At the DFT-LDA level, Sb₄As₂SeS₂ (space group No. 12) (remark: doubtful: it includes the strain energy of another functional's geometry) shows an energy of mixing from Sb4As2Se3 and Sb4As2S3 in the C2/m structure of 6.934 meV/atom.